Computed values

Sr3Rh7Si2 (R-3m, rhombohedral) / r²SCAN / colour CIELAB (L*): 82 / colour CIELAB (a*): 1 / colour CIELAB (b*): 9 / colour CIELAB (C*): 9
NiIrZnGa (F-43m, cubic) / r²SCAN+SOC / spin magnetisation: 0.07 T
Ba5AuBi2O (P4/mmm, tetragonal) / r²SCAN+rVV10 / electrons per atom (filled shells, Ba 5p): 5.9 / band centre from the Fermi level (filled shells, Ba 5p): -14.30 eV / electrons per atom (filled shells, Au 5d): 9.9 / band centre from the Fermi level (filled shells, Au 5d): -4.66 eV / electrons per atom (filled shells, Bi 6s): 1.8 / band centre from the Fermi level (filled shells, Bi 6s): -10.20 eV
SrAg3Sb2 (C2/m) / r²SCAN+rVV10 / interband ε2 (0.5 eV): 19 / interband ε2 (0.75 eV): 11 / interband ε2 (1 eV): 8.3 / interband ε2 (1.25 eV): 8.1 / interband ε2 (1.5 eV): 11 / interband ε2 (2 eV): 15